First-principles data

crystal	space group	method	formation energy per atom [eV/atom]
Ti2Au	I4/mmm, #139	DFT (r2SCAN)	-0.37